vdW-DF predicts that rhombohedral GaAuBi2 (R3m) has a ΔH_f of 0.2 eV atom⁻¹.
HSE predicts that trigonal NaMgAu2In2 (P-3m1) has a ΔH_f of -0.3 eV atom⁻¹.
HSE gives Ba3SrTaNbSe9 (P3m1) a ΔH_f of -1.5 eV atom⁻¹.
PET-OMat-S (machine-learned potential) gives tetragonal ZrTaMo2Ge2 (P4mm) a ΔH_f of -0.3 eV atom⁻¹.
r²SCAN predicts that orthorhombic BaTl2S2Se2 (Cccm) has a ΔH_f of -0.9 eV atom⁻¹.
PBEsol+D3(BJ) predicts that trigonal CaZn7O8 (P3m1) (remark: doubtful: it includes the strain energy of another functional's geometry) has a ΔH_f of -1.7 eV atom⁻¹.
In experiments on Ni3C (hexagonal, R-3c), the formation enthalpy is 36 kJ/mol, or 0.0933 eV/atom (298 K). SCAN gives rhombohedral nickel carbide (remark: doubtful: it includes the strain energy of another functional's geometry) a ΔH_f of 0.1 eV atom⁻¹.
r²SCAN predicts that trigonal GaAl3AsSb3 (P3m1) has a ΔH_f of -0.3 eV atom⁻¹.
HSE predicts that cubic TiAg2In (F-43m) (remark: doubtful: it includes the strain energy of another functional's geometry) has a ΔH_f of 0.1 eV atom⁻¹.
HSE gives rhombohedral Hf2SbS (R3m) a ΔH_f of -0.9 eV atom⁻¹.
PET-OMat-S (machine-learned potential) predicts that cubic NaCaAs (F-43m) has a ΔH_f of -0.9 eV atom⁻¹.
PET-OMat-S (machine-learned potential) gives orthorhombic Sr2Mg2PdPtSi4 (C222) a ΔH_f of -0.6 eV atom⁻¹.